AsCa2I in R-3m, No. 166 by r2SCAN+rVV10 → incompressibility 36 GPa